Simulation summary

Task: estimate the rev-vdW-DF2 result for monoclinic VHf2S2Se4 in #8 (ε_biax = +2% in the (001) plane, all other strains zero).
Answer: electronic DOS in a window of about ±0.2 eV centered on the Fermi energy 0.540 states/eV per atom, spin polarisation of the electronic states near the Fermi level 83.18 %, largest local magnetic moment (spin contribution) 1.231 Bohr magnetons, elastic strain energy 6.977 meV/atom and mean in-plane stress (negative in compression) 2.399 GPa

Task: estimate the WC result for tetragonal RhV2 in #139.
Answer: electronic DOS in a window of about ±0.2 eV centered on the Fermi energy 1.507 states/eV per atom and mean Fermi speed 2.683 10⁵ m/s

Task: estimate the DFT-PBEsol result for Cr3Fe5 in Cmmm (+2% biaxial strain in the (001) plane, other dimensions held) (remark: doubtful).
Answer: electronic DOS in a window of about ±0.2 eV centered on the Fermi energy 1.105 states/eV per atom, spin polarisation of the electronic states near the Fermi level -20.10 %, largest local magnetic moment (spin contribution) 1.178 Bohr magnetons, elastic strain energy 12.89 meV/atom and mean in-plane stress (negative in compression) 9.414 GPa

Task: estimate the DFT-PBEsol result for monoclinic AlMn3Te6 in #6 (pressure: 3 GPa).
Answer: distance from tellurium to the furthest atom in its first coordination sphere 2.821 Å and ΔV/V_0 -7.834 %

Q: What does DFT-HSE06 give for MoAlF6 in Fm-3m (remark: doubtful: it includes the strain energy of another functional's geometry)?
A: The formation energy is -3.14 eV/atom.

Task: estimate the rMS-RPBEl result for trigonal MoTa3N2 in #156 (-1.5% biaxial strain parallel to (0001)).
Answer: cell volume per atom 13.0 Å3/atom

Q: What does DFT (LDA) give for Hf2MnNi3 in R-3m (spins tetrahedral) (remark: doubtful)?
A: The energy relative to the ferromagnetically initialized state is 57.12 meV per Mn atom.

Task: estimate the DFT (LDA) result for U2Co3Si in P63/mmc (+2.4% biaxial strain in the (0001) plane).
Answer: magnetic moment 0.00 μB/atom

Task: estimate the DFT-PBEsol result for rhombohedral Al2Co4OsCr in #166.
Answer: electronic DOS in a window of about ±0.2 eV centered on the Fermi energy 0.695 states/eV per atom, spin polarisation of the electronic states near the Fermi level 55.73 % and largest local magnetic moment (spin contribution) 1.871 Bohr magnetons

Q: What does PBEsol+DMFT give for tetragonal MoLuO4 in #141?
A: The largest persistent d-electron local moment in the paramagnet is 0.831 Bohr magnetons and the max. d-shell μ_inst is 1.641 Bohr magnetons.

Task: estimate the DFT-PBEsol result for monoclinic KO2I in #15 (remark: doubtful).
Answer: ε_s 6.0

Task: estimate the DFT (LDA) result for Zn4AtI7 in Cm (remark: doubtful).
Answer: conduction-band effective mass 0.33 m₀

Q: What does DFT-PBEsol give for InGa3Al4Sb8 in R3m?
A: The cell volume per atom is 29.7 Å3/atom.

Q: What does PET-OMat-S (machine-learned potential) give for YNbGe in I4/mmm?
A: The cell volume per atom is 21.2 Å3/atom.

Task: estimate the DFT (LDA) result for Ba2MgWO6 in P4/mmm (P4/mmm order with 67% unlike pairs) (remark: doubtful: it includes the strain energy of another functional's geometry).
Answer: relative energy vs. Fm-3m ordering 98.28 meV/atom

Task: estimate the MS1 result for trigonal ordered Sn0.5Ge0.5Pb2 in #164.
Answer: formation energy 0.19 eV/atom

Task: estimate the MACE-MPA-0 (machine-learned potential) result for tetragonal In4CoMn3 in #123.
Answer: bulk modulus B 77 GPa

Q: What does DFT (LDA) give for orthorhombic La2LiO3H in #71?
A: The calculated smallest direct gap is 2.579 eV.

Task: estimate the DFT-PBEsol result for tetragonal CdPt2Fe in #123.
Answer: magnetocrystalline anisotropy energy density (positive for an easy axis) -4.448 MJ/m³, orbital moment of the most magnetic element 0.063 Bohr magnetons, ν (Hill average) 0.334, longitudinal sound velocity v_l (polycrystalline) 4.331 km s⁻¹, transverse elastic wave velocity in the polycrystal 2.164 km s⁻¹ and θ_D from elastic constants 292.6 K

Task: estimate the PET-OMat-S (machine-learned potential) result for monoclinic Cu2NiCo2 in #12 (-2% axial strain in the [010] direction).
Answer: elastic strain energy 3.015 meV/atom and axial stress under uniaxial loading (tensile positive) -4.489 GPa

Task: estimate the DFT-r2SCAN result for a sheet of BiOI.
Answer: mean nearest-neighbor separation 2.695 Å, thickness between the outermost atoms 6.178 Å, a-axis lattice constant 4.005 Å and average distance from the I site to its 8 nearest neighbors 3.536 Å

Task: estimate the vdW-DF2 result for orthorhombic Mn2La2O5 in #55 (+1.5% shear deformation between [001] and [010]).
Answer: magnetic moment 0.80 μB/atom

Task: estimate the HSE12 result for trigonal ordered Hf0.5Zr0.5S1.75Se0.25 in #156.
Answer: calculated VBM–CBM gap 1.42 eV

Q: What does DFT-HSE06 give for Rb3KIn4Sb4H4 in R3m?
A: The a-axis lattice constant is 9.193 Å, the lattice parameter c is 20.04 Å, the crystallographic density D_x is 4.232 g/cm³ and the mean nearest-neighbor separation is 2.346 Å.

Q: What does DFT-PBEsol give for tetragonal AgPdCaSi2 in #119?
A: The formation energy is -0.57 eV/atom.

Q: What does HSE06+D3 give for triclinic SeS in #1 (ε_biax = +3% in the (001) plane, all other strains zero)?
A: The mean nearest-neighbor separation is 2.144 Å, the minimum distance from S to its nearest neighbors is 2.032 Å and the distance from sulfur to the furthest atom in its first coordination sphere is 2.207 Å.

Q: What does optB88-vdW give for LiLa2NbO6 in P21/c?
A: The conduction-band effective mass is 2.02 m₀.

Q: What does HSEsol give for Ga2SiSe in Aem2?
A: The calculated VBM–CBM gap is 0.84 eV.

Task: estimate the sX-LDA result for orthorhombic C4H6I2N2Zn in #63 (pressure: 1 GPa).
Answer: calculated smallest direct gap 4.606 eV

Q: What does GLLB-SC give for MgCdZnSe3 in P63mc?
A: The directional harmonic mean hole mass ⟨1/m_h*⟩⁻¹ is 0.539 m₀.

Task: estimate the AK13 result for tetragonal ZrGeO4 in #125 (-1% biaxial strain parallel to (001)) (remark: doubtful).
Answer: directional harmonic mean hole mass ⟨1/m_h*⟩⁻¹ 2.336 m₀

Task: estimate the MACE-MPA-0 (machine-learned potential) result for tetragonal LaBa2SbO6 in #123.
Answer: formation energy -2.55 eV/atom